Calculated properties

Within DFT-LDA, sphalerite-type AlN with Cr occupying 41.7% of the cation sublattice (stress-free, one quasi-random Al28Cr20N48 cell) (remark: not checked against measurements; an electronic state is unsure) is found to have a lattice constant a of 4.339 Å.
polar orthorhombic (Pca21) HfO2 with Sr on 3.12% of the cation sites and compensating vacancies on 1.56% of the O sites ((111) film at -1% biaxial strain, one quasi-random Hf31SrO63 cell) was studied in GGA-PBEsol (remark: not checked against measurements), where its lattice constant a equals 5.217 Å, its lattice constant b equals 5.005 Å and its lattice constant c equals 5.048 Å.
Ba2MgIr4Ge4 (Cmcm) (axes b < a < c) was studied in r²SCAN, where its lattice constant a equals 11.134 Å, its lattice constant b equals 7.136 Å and its lattice constant c equals 11.591 Å.
Within r²SCAN, Be-Ge co-doped wurtzite AlN with 25% Be and 25% Ge on the cation sites (stress-free, one quasi-random Al24Be12Ge12N48 cell) (remark: not checked against measurements) is found to have a lattice constant a of 3.048 Å and a lattice constant c of 4.924 Å.
Within DFT-LDA, hexagonal wurtzite AlN containing indium on 16.7% of cation sites, arranged as whole columns along [0001] (stress-free, Al40In8N48 cell) (remark: not checked against measurements) is found to have a lattice constant a of 3.154 Å and a lattice constant c of 5.063 Å.
Within DFT-LDA, zinc blende AlN with Cr on 16.7% of the cation sites (stress-free, one quasi-random Al40Cr8N48 cell) (remark: not checked against measurements) is found to have a lattice constant a of 4.352 Å.
Within r²SCAN, polar orthorhombic (Pca21) HfO2 with Mg on 3.12% of the cation sites and compensating vacancies on 1.56% of the O sites ((111) film at +3% biaxial strain, one quasi-random Hf31MgO63 cell) (remark: not checked against measurements) is found to have a lattice constant a of 5.326 Å, a lattice constant b of 5.093 Å and a lattice constant c of 5.111 Å.
P6_3mc AlN ((0001) film at +1% biaxial strain) was studied in GGA-PBEsol (remark: not checked against measurements), where its lattice constant a equals 3.144 Å and its lattice constant c equals 4.952 Å.